First-principles data

When the (001) surface of La2NiAgZn (P21/m) (13.8 Å film) is calculated with r²SCAN+rVV10, the E_vac − E_F is 3.00 eV. When a (11-20) slab of SnPb3O6 (R-3) (8.9 Å film) is calculated with r2SCAN meta-GGA (remark: doubtful: the cells may differ in a second way, such as a distortion that only some of them made, so their differences needn't come from the stated change), the surface energy σ is 0.87 J m-2. When a (101) slab of CuNi3Fe2 (P4/mmm) (12.1 Å film) is calculated with r²SCAN+rVV10, the E_vac − E_F is 4.38 eV. When a (100) slab of SnPb4Se2Te3 (I4mm) (8.9 Å film) is calculated with HSEsol, the calculated smallest direct gap is 1.095 eV. We ran PET-MAD-S 1.6+D3(BJ) (machine-learned potential) on N incorporated on the P sublattice (N_P) in IrPTe (Pbca) (1 in 8) and found that its substitution energy is 3.63 eV. When Al substituting for Ga (10-fold site) in BaZn2Ga6 (P4/mmm) (1 in 24) is calculated with HSE06 hybrid DFT (remark: doubtful), the average DOS within approximately ±0.4 eV of the Fermi level is 0.297 states/eV per atom. When a neutral P vacancy (site 2 of 2) in Ga7P6As (R3) (28-atom cell) is calculated with r2SCAN meta-GGA, the mean outward relaxation of the nearest neighbours around the defect is -0.161 Å and the maximum host-atom displacement Δr_max is 0.634 Å. We ran GAM on InAl3P3Sb (Pm) and found that its longitudinal wave speed c_L in a polycrystal is 5.785 km/s, its transverse sound velocity v_t of the polycrystalline aggregate is 3.396 km/s and its Debye temperature from elastic constants is 387.7 K. When Ga incorporated on the Fe sublattice (Ga_Fe) in perovskite FeSrO3 (1 in 7) is calculated with GGA-PBEsol, the average DOS within approximately ±0.4 eV of the Fermi level is 0.226 states/eV per atom, the electron spin polarization in an energy window around E_F is -30.30 %, the cell spin magnetic moment is 19.9 Bohr magnetons and the maximum local spin moment is 2.573 Bohr magnetons. We ran MS-PBEl on PtCs2SSe (Imm2) and found that its calculated largest energy gap near the Fermi level is 1.378 eV and its calculated ε(lowest unoccupied) − ε(highest occupied) is 1.378 eV. We ran SG4 on a (100) slab of AuPd5 (Cmmm) (7.8 Å film) (remark: doubtful: it includes the strain energy of another functional's geometry) and found that its surface energy σ is 1.85 J m-2. When Sb incorporated on the Ge sublattice (Sb_Ge) (site 2 of 3) in InPd3Sr2Ge4 (C222) (1 in 12) is calculated with HSE06 hybrid DFT, the substitution energy is -0.19 eV.